First-principles data

Formula	Space group	System	Theory	Density of states N(E) averaged over approximately EF ± 0.4 eV [states/eV per atom]	E_strained − E_unstrained [meV per atom]	Stress along the uniaxial loading direction (positive for tension) [GPa]
Ta7Co6	R-3m	+2% uniaxial strain along [0001]	GGA-PBEsol	1.105	5.793	6.612